Computed values

A neutral In vacancy (site 1 of 3) in In3Ga4AlAs8 in Cm (32-atom cell) was studied in r2SCAN, where its mean outward NN displacement Δr around the defect equals -0.204 angstrom and its greatest distance moved by any host atom equals 0.281 angstrom. Within r2SCAN, Fe-site Ru (Ru_Fe) in iron(III) oxide in R-3c, rhombohedral (1 out of 16) is found to have a density of electronic states g(E) within roughly 0.4 eV on either side of the Fermi level of 0.309 states/eV per atom, an electron spin polarization in an energy window around EF of -82.13 %, a net spin magnetic moment per cell of 52 μB and a largest atomic spin magnetic moment of 3.932 μB. Within HSE12s, the (10-10) surface of ZrRuAl in P-62m (21.0 Å film) is found to have an E_vac − EF of 3.9 eV. Within RS-DDH, Cd6S5Se in P1 is found to have a calculated widest gap in the density of states around EF of 2.243 eV and a calculated highest occupied to lowest unoccupied eigenvalue gap of 2.243 eV.